Formula	Space group	Method	Remark	Atomic volume [A^3/atom]
Mg4Co	Ibam	r2SCAN	doubtful	19
InB4N2As3	R3m, #160	r2SCAN+rVV10	-	12